{"formula": "ordered SrMg1.5Zn0.5", "sg": "R-3m, rhombohedral", "xc": "r²SCAN", "absorption of a small sphere in water (400 to 700 nm) [μm²/μm³]": 37, "absorption of a small sphere in water (700 to 1350 nm) [μm²/μm³]": 3.4}
{"formula": "Ca2LaZn3", "sg": "Cmmm, orthorhombic", "xc": "r²SCAN", "states at the Fermi level per eV per atom of its element (Ca 3d)": 0.50, "states at the Fermi level per eV per atom of its element (La 5d)": 1.17, "states at the Fermi level per eV per atom of its element (La 4f)": 0.16, "states at the Fermi level per eV per atom of its element (Zn 3d)": 0.007}
{"formula": "TaFe4B2", "sg": "Cmmm, orthorhombic", "xc": "r²SCAN + SOC", "magnetic anisotropy constant [MJ/m³]": 0.39, "magnetic anisotropy energy [meV per magnetic atom]": 0.045, "magnetic anisotropy field [T]": 0.67, "magnetic hardness parameter": 0.47, "bound on the energy product [kJ/m³]": 433, "spin magnetisation [T]": 1.48}
{"formula": "BaCaPdO3", "sg": "C2/m, monoclinic", "xc": "r²SCAN", "bulk over shear modulus": 2.07, "longitudinal sound speed [km/s]": 5.39, "transverse sound speed [km/s]": 2.92, "mean sound speed [km/s]": 3.26, "Debye temperature [K]": 391, "minimum lattice thermal conductivity [W/(m K)]": 1.0}
{"formula": "Ba6As2NSe", "sg": "P2_1/c, monoclinic", "xc": "r²SCAN+rVV10", "states at the Fermi level [per eV per atom]": 0.26}
{"formula": "LaRhGe2Si", "sg": "I4mm, tetragonal", "xc": "r²SCAN", "calculated band gap [eV]": 0.0}
{"formula": "Y8CoCu2", "sg": "C2/m", "xc": "r²SCAN", "log moment slope with log volume": 1.27, "hydrostatic bulk modulus [GPa]": 51.6}
{"formula": "TaNb2W3", "sg": "P4/mmm, tetragonal", "xc": "r²SCAN", "unscreened plasma energy of free electrons [eV]": 7.81, "least unscreened plasma energy over polarisations [eV]": 7.37, "lowest plasmon [eV]": 14.65, "plasmonic quality −ε1/ε2 at 633 nm": 0.26, "sunlight absorbed by an opaque piece [%]": 34, "daylight through a 10 nm film [%]": 24}
{"formula": "La2ZnVO6", "sg": "P2_1/c, monoclinic", "xc": "r²SCAN+U", "hole mass (at 20° from the normal to the bc plane) [m_e]": 7.3, "hole mass (along b) [m_e]": 9.5, "hole mass (at 20° from c) [m_e]": 19}
{"formula": "MnPd3Pt12", "sg": "P4/mmm, tetragonal", "xc": "r²SCAN", "mean Bader basin volume (Mn) [Å³]": 9.4, "mean Bader basin volume (Pd) [Å³]": 13.5, "mean Bader basin volume (Pt) [Å³]": 16.0}
{"formula": "Y2NiP2", "sg": "P6_3/mmc, hexagonal", "xc": "r²SCAN", "interband ε2 (0.5 eV)": 8.2, "interband ε2 (0.75 eV)": 5.4, "interband ε2 (1 eV)": 12, "interband ε2 (1.25 eV)": 19, "interband ε2 (1.5 eV)": 13, "interband ε2 (2 eV)": 9.7}
{"formula": "CoSF", "sg": "P2/m, monoclinic", "xc": "r²SCAN", "volume [Å³ per atom]": 13}
{"formula": "Ca2PtZn5", "sg": "Cmcm, orthorhombic", "xc": "r²SCAN", "interband ε2 (3 eV)": 7.1, "interband ε2 (5 eV)": 4.3}
{"formula": "LaInO3", "sg": "P63/mmc", "xc": "r²SCAN", "electrons per atom (filled shells, In 5p)": 0.7, "band centre from the valence band top (filled shells, In 5p) [eV]": -2.26, "electrons per atom (filled shells, O 2p)": 4.9, "band centre from the valence band top (filled shells, O 2p) [eV]": -1.30}
{"formula": "K2AgPbF8", "sg": "P-1", "xc": "HSE", "calculated least direct gap [eV]": 3.59, "calculated band gap with spin-orbit coupling [eV]": 2.77}
{"formula": "C7H6O2", "sg": "P2_1/c, monoclinic", "xc": "r²SCAN+rVV10", "hole mass (at 3° from [101]) [m_e]": 8.6, "hole mass (along [10−1]) [m_e]": 16}
{"formula": "RaNi2S4", "sg": "P2_1/m, monoclinic", "xc": "r²SCAN", "hole mass (at 6° from a) [m_e]": 2.4, "hole mass (along b) [m_e]": 2.8, "hole mass (at 6° from the normal to the ab plane) [m_e]": 5.0}
{"formula": "NiInO3", "sg": "Pnma", "xc": "r²SCAN+U", "nearest neighbours (Ni–O) [Å]": 1.93, "nearest neighbours (In–O) [Å]": 2.13}
{"formula": "La7Co4InGe12", "sg": "P4/m, tetragonal", "xc": "r²SCAN", "magnetic moment [μB per atom]": 0.0}
{"formula": "Y5GaS5", "sg": "C2/m, monoclinic", "xc": "r²SCAN", "elastic constant (C46) [GPa]": -0.9}
{"formula": "ordered Mg0.5Hg0.25Cd0.25Se", "sg": "I-42m, tetragonal", "xc": "r²SCAN+rVV10", "volume [Å³ per atom]": 27}
{"formula": "NiSiAsO", "sg": "P4/nmm, tetragonal", "xc": "r²SCAN", "permittivity at 633 nm (ε1)": 4.4, "permittivity at 633 nm (ε2)": 16}
{"formula": "ScNiC", "sg": "P42/mmc", "xc": "r²SCAN", "interband ε2 (3 eV)": 10, "interband ε2 (5 eV)": 6.2}
{"formula": "Rb2Pb2S3", "sg": "C2/c, monoclinic", "xc": "r²SCAN+rVV10", "mean Bader basin volume (Rb) [Å³]": 28.6, "mean Bader basin volume (Pb) [Å³]": 30.9, "mean Bader basin volume (S) [Å³]": 34.4}